First-principles data

Formula	Case	Theory	Longest distance from Si to its first shell of neighbours [Å]	Strain normal to the (001) plane [%]
wadsleyite (Mg2SiO4)	biaxially strained by +3.6% in the (001) plane	DFT-r2SCAN	1.728	-2.451